When chalcopyrite CdGeAs₂ (under 2 GPa) is calculated with DFT (LDA), the atomic volume is 23.5 A^3/atom.